Simulation summary

r2SCAN run on La2O2Se (P-3m1), +1% biaxial strain in the (10-10) plane, other dimensions held finished: hole conductivity effective mass (directional harmonic mean) = 1.005 m_e, E(ε) − E(0) = 2.634 meV atom⁻¹, average in-plane stress (tensile positive) = 2.155 GPa
HSE06@PBE run on trigonal Cd2ZnS2Se (P3m1, trigonal), (0001) in-plane biaxial strain of +0.75% finished: theoretical bandgap = 1.6 eV
PET-OMAD-S (machine-learned potential) run on hexagonal NbCrAlC (P-6m2, hexagonal), (11-20) in-plane biaxial strain of +2.4% finished: E(ε) − E(0) = 14.46 meV atom⁻¹, average in-plane stress (tensile positive) = 7.428 GPa
PET-OMat-S (machine-learned potential) run on hexagonal TaTiN2 (P-6, hexagonal) finished: bulk elastic modulus = 257 GPa
r2SCAN run on HfZrW2P4 (Pmm2), -1.5% biaxial strain in the (010) plane finished: cell volume per atom = 16 Å^3/atom
PBEsol run on CoAl3 (Pm-3m), -3% uniaxial strain along [111] (remark: without LO-TO splitting) finished: highest optical phonon frequency at Γ = 433 cm-1
PBEsol run on PbSe (lead selenide), 2D sheet, ε_biax = -1.2% in plane finished: hole conductivity effective mass (directional harmonic mean) = 0.104 m_e, E(ε) − E(0) = 3.745 meV atom⁻¹, mean in-plane stress (σxx + σyy)/2 (negative in compression) = -1.097 N/m
LDA run on tetragonal Ni3Cu4 (I4/mmm, tetragonal) finished: DOS near EF (about ±0.2 eV) = 0.897 states/eV per atom, spin polarisation of the electronic states near the Fermi level = -39.74 %, largest local magnetic moment (spin contribution) = 0.395 μ_B
PBEsol run on cubic MnPtAs (F-43m, cubic), ferromagnetic configuration finished: DOS near EF (about ±0.4 eV) = 0.304 states/eV per atom, spin polarisation of the electronic states near the Fermi level = 80.32 %, largest local magnetic moment (spin contribution) = 3.733 μ_B
PET-OMat-S (machine-learned potential) run on triclinic Mg2Zn2Si4P3N5 (P1, triclinic), ε_[100] = +1%, uniaxial finished: cell volume per atom = 14 Å^3/atom
LDA run on trigonal ZrSnS4 (P-3m1, trigonal) finished: cell volume per atom = 21 Å^3/atom
LDA run on monoclinic ordered ScIn0.5Ga0.5S3 (Cm, monoclinic) finished: cell volume per atom = 20 Å^3/atom
LDA run on RuCoAl2 (P4/mmm), -2.4% biaxial strain in the (001) plane finished: DOS near EF (about ±0.2 eV) = 0.532 states/eV per atom, average electron speed at the Fermi level = 4.123 10⁵ m/s, E(ε) − E(0) = 14.60 meV atom⁻¹, average in-plane stress (tensile positive) = -8.840 GPa
PBEsol run on monoclinic ordered HfSSe0.5Te0.5 (Pm, monoclinic), uniaxially strained by -1.5% along [010], zero transverse strain (remark: doubtful: the average over energy may be far from the value at the Fermi level itself, and can even change the other way) finished: DOS near EF (about ±0.4 eV) = 0.347 states/eV per atom
r2SCAN+rVV10 run on tetragonal zirconia finished: theoretical minimum vertical band gap = 4.689 eV; vs experiment: ZrO2 (tetragonal, P42/nmc): smallest direct gap 5.87 eV (film, nanostructure, 5 nm layers in Al2O3 nanolaminate, Al2O3 absorption subtracted, optical transmission and reflection)
PBE run on Cu2Al2SSe3 (C2) finished: formation energy per atom = -0.7 eV per atom
LDA run on tetragonal Fe9Pt2Pd (P4/mmm, tetragonal) finished: cell volume per atom = 12 Å^3/atom
PET-OMat-S (machine-learned potential) run on IrCoSi2 (P21), +2% uniaxial strain along [100], other dimensions held finished: E(ε) − E(0) = 4.685 meV atom⁻¹, uniaxial stress σ (positive in tension) = 5.848 GPa
PBEsol run on orthorhombic In2BSbAs2 (Imm2, orthorhombic) finished: bulk elastic modulus = 64 GPa
optB88-vdW run on hexagonal Ti2CS (P63/mmc, hexagonal) finished: formation energy per atom = -1.5 eV per atom
r2SCAN run on InAuP2 (R3m) finished: DOS near EF (about ±0.2 eV) = 0.520 states/eV per atom, average electron speed at the Fermi level = 6.461 10⁵ m/s
PBE run on rhombohedral Hf2CSi (R-3m, rhombohedral), P = 4 GPa finished: a = 3.271 Å, length of lattice vector c = 19.76 Å, calculated density = 10.80 g cm⁻³, nearest-neighbor distance averaged over all atoms = 2.397 Å, shortest Hf–X distance (X in the first shell) = 2.272 Å, d_max from Hf to its first coordination shell = 2.272 Å
PBE run on tetragonal Hf2TiC2N (I4mm, tetragonal) finished: calculated density = 10.59 g cm⁻³, nearest-neighbor distance averaged over all atoms = 2.229 Å, a = 3.194 Å, length of lattice vector c = 13.62 Å, Ti-site bond length averaged over the 6 nearest neighbours = 2.251 Å
PBE run on rhombohedral Ta3W4 (R3, rhombohedral), +3% [1-100]/[11-20] shear strain finished: nearest-neighbor distance averaged over all atoms = 2.739 Å, shortest Ta–X distance (X in the first shell) = 2.726 Å, d_max from Ta to its first coordination shell = 3.301 Å